[PET-OMat-S (machine-learned potential)] NaBaSb (space group P4/nmm): compression modulus = 25 GPa
[HSE06] LiYAuGa (space group F-43m, no. 216): compression modulus = 65 GPa
[PBEsol] HfNb3C4 (space group Cmmm, no. 65): compression modulus = 303 GPa
[PET-OMat-S (machine-learned potential)] RbMgAgTe2 (space group I-4m2): compression modulus = 19 GPa
[SevenNet-0 (machine-learned potential)] CuHg2GaSe4 (space group I-4): compression modulus = 49 GPa
[PET-OMAD-S (machine-learned potential)] Mg4RhAg (space group P4/mmm, no. 123): compression modulus = 62 GPa
[PBEsol] CoIn2 (space group P4/mmm): compression modulus = 103 GPa
[SevenNet-0 (machine-learned potential)] TiTa2VC3 (space group R3m, no. 160) (remark: doubtful: the cell is unstable against strain in DFT): compression modulus = 188 GPa